1. orthorhombic HfN2Zr (100) (Pmmn), 14.1-Å-thick slab: DFT-HSE06 E_vac − EF 3.85 eV
2. tetragonal Au2Ga2Y (100) (P4/nmm), 10.6-Å-thick slab: optB86b-vdW E_vac − EF 4.55 eV